We ran DFT-PBEsol on LiLaTi2O6 in I-42m, #121 and found that its mass density is 5.032 g/cm³, its average nearest-neighbor distance is 2.038 Å, its length of lattice vector a is 5.363 Å, its length of lattice vector c is 7.747 Å and its average nearest-neighbor distance at the 12-coordinate Li site is 2.710 Å.

When Ta3Al3C5 in P6_3/mmc, #194 is calculated with PET-OMat-S (machine-learned potential), the elastic tensor component C44 is 151.2 GPa, the Voigt-Reuss-Hill Poisson ratio ν_VRH is 0.246, the polycrystalline longitudinal elastic wave velocity v_l is 6.438 km s⁻¹, the transverse sound velocity v_t of the polycrystalline aggregate is 3.735 km s⁻¹ and the θ_D^el is 550.1 K.

We ran PBE+D3(BJ) on HfZrS4 in P-3m1 (+1.5% biaxial strain in the (0001) plane) and found that its total (electronic + ionic) dielectric constant is 33.7.

When ordered W0.5Mo0.5Si2 in C2/m, #12 is calculated with DFT-PBE, the length of lattice vector a is 8.513 Å, the b-axis lattice constant is 3.226 Å, the length of lattice vector c is 6.451 Å, the mass density is 7.944 g/cm³, the average nearest-neighbor distance is 2.612 Å and the conventional unit-cell parameter β is 112.3 degrees.

We ran r2SCAN+rVV10 on AuAlSSe in Pmm2, #25 (remark: doubtful: it includes the strain energy of another functional's geometry) and found that its E_f is -0.37 eV/atom.

When tungsten tetraboride in Immm, #71 (-0.75% biaxial strain in the (001) plane) is calculated with MACE-MPA-0 (machine-learned potential) (remark: without LO-TO splitting), the highest phonon wavenumber at q = 0 (without LO–TO splitting) is 810 cm-1.

When GaIn2P2As in P3m1, #156 is calculated with optB86b-vdW, the E_f is -0.24 eV/atom.

When ordered WS0.5Se1.5 in P-6m2, #187 is calculated with PBE+D3(BJ), the E_f is -0.64 eV/atom.